## amorphous InGaZnO4 (cooled at 270 K/ps), O atom (bonded to 2 In and 2 Zn at 1.93 to 2.26 Å), defect-free, quenched sample 8
HSE06 on r²SCAN geometries results
remark: such values missed their lab check; a learned potential made the glass
nuclear quadrupole coupling constant C_Q of ¹⁷O: -1.60 MHz

## lone Rh atom on a substrate-free pristine 1T-ZrS2 single layer
RPBE on r²SCAN+rVV10 geometries results
remark: the same calculation in r2SCAN+rVV10 missed its lab check
E_sheet + E_free atom − E_sheet+atom at the most stable site: 3.97 eV

## elemental silicon in Fd-3m, In substituting for Si at the Lomer dislocation, Burgers vector 1/2⟨110⟩, line along ⟨110⟩, glide plane (001), core structure: 5/7 ring, one defect per 15.4 Å of line
dielectric-dependent r²SCAN hybrid on r²SCAN geometries results
remark: the same calculation in r2SCAN missed its lab check; the crystal between the cell's cores is strongly sheared
dislocation binding energy of the defect with charge -1, positive if attractive: 1.53 eV

## fluorinated wurtzite ZnO(10-10), with 11.9 F per nm², ligand transfer F* + GaCl3 → Cl* + GaFCl2, which hands Cl to a top Zn atom (originally bonded to 4 F and 1 O), 1.34 nm² cell
HSE06-D3(BJ)//r²SCAN+rVV10 results
remark: r2SCAN+rVV10 missed its lab check on barriers; a higher saddle may lie on the way; a lower path may exist; a surface atom is also pulled from its site; other bonds change too; the barrier may be largely the molecule's release from another site; the product has a lower form; the surface is metastable, as it has a lower form
overall activation energy with desorption included, taken as the largest climb from any state to a later one: 2.50 eV

## α-diplatinum silicide
DFT-r2SCAN results
cell length a: 3.9438 angstrom
c-axis length: 5.9592 angstrom
expt.: a = 3.93, c = 5.91 Å (tetragonal)

## gaseous SeMe(vinyl), name: methyl(vinyl)selenium
ωB97X-D3(BJ) results
Hirshfeld partial charge on selenium: 0.05 e
q_Hirshfeld(CH₃): 0.02 e
net Hirshfeld charge of the vinyl fragment: -0.07 e

## t-phase ZrO2 (space group P42/nmc), clamped to the polar phase's (101) plane at -3% biaxial strain, in its own lowest orientation
r²SCAN+rVV10 results
mean q_B(Zr): 2.69 e
mean q_B(O): -1.35 e

## clean Si(001)-2×1 with one Ge atom at the nearest top-layer site of the same type, not bonded to the site, reaction PH3(g) → PH2* + H* (dissociative adsorption) at the two atoms of one dimer (bare Si and bare Si), 2.36 nm² cell
RPBE//r²SCAN+rVV10 results
remark: not checked against measurements
E(product) − E(separated reactants): -1.72 eV

## the gas-phase reaction SbH2(NEt2) → SbH2(NHEt) + C2H4
CCSD(T)//PBE0-D3(BJ) results
remark: not checked against measurements
single-step barrier height in enthalpy at 298 K: 253.9 kJ mol⁻¹

## the reaction SiCl3OH* → SiCl2OH* + Cl* on Si-terminated tetragonal MoSi2(112)
RPBE//rev-vdW-DF2 results
remark: not checked against measurements
energy change of the surface reaction, each species adsorbed on its own: -0.82 eV

## HF* → F* + H* on CO-precovered Ru(0001) (3.9 CO/nm²), 1.02 nm² cell
optB88-vdW//rev-vdW-DF2 results
remark: the same calculation in rev-vdW-DF2 missed its lab check on clean surfaces' barriers
activation barrier relative to the adsorbed reactant: 0.54 eV
reverse barrier referenced to the products adsorbed separately: 1.14 eV

## cadmium(II) telluride in F-43m, 90° Lomer dislocation, Burgers vector 1/2⟨110⟩, line along ⟨110⟩, glide plane (001), lowest core structure found, dipole array with cores 23 Å apart
DFT-r2SCAN results
remark: not checked against measurements; the cell has little or no gap, so it may not be converged; microscopy shows another core structure; the crystal between the cell's cores is strongly sheared
shortest Cd-Te bond length at the Cd core: 2.72 angstrom
longest Cd–Te bond length in the Cd dislocation core: 3.01 angstrom
d(Cd-Cd) at the Cd core: 2.62 angstrom

## 4H-carborundum, point defect W(Si), 4H polytype, charge +1, spin 1/2, on the quasi-cubic site of Si, about Cs symmetry, nucleus: Si with 4 C at 1.87 to 1.88 Å, 3.14 Å from the atom with the most spin, mean of 2 alike
DD-PBE0 on HSE06 geometries results
Voronoi spin population of the atom: 0.022 electrons

## reactant complex of the gas-phase reaction MoH2Cp2 + HOSiH2OSiH2OH → MoH(OSiH2OSiH2OH)Cp2 + H2, singlet; second reactant: a molecular model of a pair of neighbouring silanols; surface modeled: silica
r²SCAN-D4//ωB97X-D3(BJ) results
remark: not checked against measurements
ΔH(298 K) relative to separated reactants: -58.3 kJ mol⁻¹

## free-standing 1T-HfSe2 monolayer with Cl at the Se site
rev-vdW-DF2 results
thermodynamically stable charge state with the Fermi level at mid-gap: 1 e

## amorphous Ta2O5 surface bearing 4.7 OH groups per nm², reaction Ru(tmm)(CO)3 → Ru(tmm)(CO)2* + CO (Ru(tmm)(CO)3 = tricarbonyl(trimethylenemethane)ruthenium) at a full inhibitor layer of butanethiol (bound by BuSH + OH* → C4H9S* + H2O; 3.1 per nm²), less one molecule per cell,, 1.27 nm² cell
ωB97M-V//r²SCAN+rVV10 results
remark: not checked against measurements; an unconfirmed saddle; one patch of a glass that a learned potential made; the slab has a lower form
apparent barrier (transition state vs. separated reactants): 1.20 eV
barrier height measured from the adsorbed state: 2.25 eV
transition-state energy difference between the inhibited and uninhibited surfaces (inhibited − uninhibited, each at its best site): 0.56 eV

## B1 magnesium monoxide, point defect As(O), charge +1, 2 unpaired electrons
r²SCAN + T-matrix results
remark: not checked against measurements; the defect's scattering is probably a little low; a weak resonance can come from the cell's size; leaves out scattering by the defect's spin or reorientation
ν_res for phonon scattering: 3.9 THz

## amorphous SiO2 surface bearing 4.1 OH groups per nm², Si2Cl6 adsorbed on a full inhibitor layer of (dimethylamino)trimethylsilane (bound by SiMe3(NMe2) + H* → SiC3H9* + C2H7N; 2.8 per nm²), less one molecule per cell,, 1.45 nm² cell
ωB97M-V//r²SCAN+rVV10 results
remark: not checked against measurements; one patch of a glass that a learned potential made; the slab has a lower form
molecular adsorption energy (negative if bound): -0.66 eV

## GaEt3 adsorbed on AlN(0001), with NH2 on three in four of the top Al atoms and NH3 on the rest, coverage 1.00 per nm², intact
r²SCAN+rVV10 results
remark: not checked against measurements; the slab has an unscreened polarization field
adsorption energy (negative if bound): -0.92 eV

## amorphous In-Ga-Zn oxide (In:Ga:Zn = 1:3:2), In atom (bonded to 4 O; to 6 O without the defect; 3.24 Å from the defect) at interstitial H (charge -1; as a hydroxyl; nearest metals Zn at 2.3 Å, Ga at 2.4 Å, Ga at 2.4 Å, In at 2.8 Å and In at 3.2 Å)
LAK on r²SCAN geometries results
remark: such values missed their lab check, which had only other elements; a learned potential made the glass; metals trap two of the electrons, and in HSE06 such forms are almost never as stable as charge +1; includes a lasting rearrangement of the glass
¹¹⁵In quadrupolar coupling constant C_Q: -357 MHz

## molybdenum monophosphide in P-6m2, mode I cleavage on (0001), WC-type structure, cut between atomic planes 1.59 Å apart, with P outermost on one side and Mo on the other
DFT-r2SCAN results
remark: not checked against measurements
ideal work of separation to form two surfaces relaxed with (1×1) periodicity: 5.98 J/m2
unrelaxed work of separation (both surfaces combined): 6.40 J/m2
maximum traction under rigid separation: 48.3 GPa
crack opening at the maximum of the traction–separation curve: 0.52 angstrom
rigid separation energy per cut bond: 1.21 eV

## layered hexagonal (held flat) GaN with Sc on 33.3% of the cation sites, clamped to the wurtzite phase's (0001) plane at 0% biaxial strain, one quasi-random Ga32Sc16N48 cell
r²SCAN+rVV10 results
volume/cation: 22.76 Å3
c/a lattice parameter ratio: 1.464
mean biaxial stress (tension positive): -20.3 GPa

## rutile SnO2 in P42/mnm, Au on Sn's site
DFT-HSE06 results
remark: spin-orbit coupling matters here, and is left out; less sure for a partly filled d or f shell; a lower state may be missing; the host's gap may be too narrow
ε(1+/0) − E_v: 1.87 eV
donor ionization energy (1+/0): 0.99 eV
acceptor ionization energy (0/1−): 2.57 eV
E_c − ε(0/1−): 0.30 eV

## gas-phase dissociation GaMe(AsH3)⁺ → GaMe + AsH3⁺
ωB97M-V//ωB97X-D3(BJ) results
remark: not checked against measurements
ΔE_diss(0 K): 2.69 eV

## the gas-phase dissociation Mo(C2H4)(CO)⁺ → Mo(C2H4) + CO⁺
ωB97M-V//ωB97X-D3(BJ) results
remark: not checked against measurements; a ground state's spin is unsure
ΔE_diss(0 K): 9.04 eV

## gaseous WBr5, name: tungsten pentabromide
PBE0-D3(BJ)//ωB97X-D3(BJ) results
remark: not checked against measurements
vertical IE: 8.28 eV
adiabatic ionization energy: 8.21 eV
electron affinity (vertical): 3.17 eV
adiabatic EA: 3.40 eV
vertical detachment energy of the anion: 3.50 eV

## third activated complex of the reaction in which an aqueous HF2⁻ ion breaks the silicon–germanium bond of the SiGe model compound SiH(GeH3)(SiH3)-GeH3, 3 further explicit waters, etchant at 1 mol/L, associative path; at this point: 2 H transfers
B3LYP-D4/C-PCM results
Si–Ge distance to the leaving group: 3.941 angstrom
magnitude of the imaginary frequency ν‡: 912 cm^-1

## zirconium disilicide in Cmcm, substitutional P (P_Zr) in the off-centre configuration
DFT-r2SCAN results
remark: not checked against measurements
formation energy relative to the most stable P site in the extreme Zr-rich limit, where a native defect has zero formation energy: 4.72 eV
formation energy relative to the most stable P site in the extreme Si-rich limit, where a native defect has zero formation energy: 0.03 eV
formation energy relative to the most stable P site, at the midpoint of the chemical potential range: 2.38 eV

## the gas-phase reaction WOCl4 + H2 → W(O)HCl3 + HCl
ωB97M-V//PBE0-D3(BJ) results
remark: not checked against measurements
ΔH^‡ at 298 K for one step, referenced to isolated reactants: 158.4 kJ mol⁻¹
one-step Gibbs activation energy at 298 K and 1 bar with respect to the free reactants: 190 kJ mol⁻¹
one-step Gibbs activation energy at 500 K and 1 bar with respect to the free reactants: 214 kJ mol⁻¹
one-step Gibbs activation energy at 700 K and 1 bar with respect to the free reactants: 238 kJ mol⁻¹

## amorphous Ga-Zn-O with Ga:Zn = 5:1, 60 Ga atoms, defect-free, quenched sample 2
DFT-r2SCAN results
remark: such values missed their lab check; a learned potential made the glass
all-site mean magnitude of C_Q (eQV_zz/h) for ⁷¹Ga: 16.8 MHz
⁷¹Ga QCC C_Q (mean magnitude over the 39 atoms with oxygen coordination number 4): 17.7 MHz
⁷¹Ga QCC C_Q (mean magnitude over the 21 atoms with oxygen coordination number 5): 15.3 MHz

## amorphous indium gallium zinc oxide with an atomic ratio of In:Ga:Zn = 1:2:1, O atom (bonded to 1 In and 2 Ga at 1.85 to 2.28 Å), defect-free, quenched sample 3
r²SCAN with semicore states results
remark: such values missed their lab check; a learned potential made the glass
nuclear quadrupole coupling constant C_Q of ¹⁷O: -3.08 MHz

## gas-phase reaction Te(NEtMe)2 + NH3 → Te(NH2)(NEtMe) + HNEtMe
ωB97M-V//PBE0-D3(BJ) results
remark: not checked against measurements
reaction enthalpy at 298 K: 7.9 kJ mol⁻¹
reaction free energy at 298 K and 1 bar: -4 kJ mol⁻¹
reaction free energy at 500 K and 1 bar: -14 kJ mol⁻¹
reaction free energy at 700 K and 1 bar: -24 kJ mol⁻¹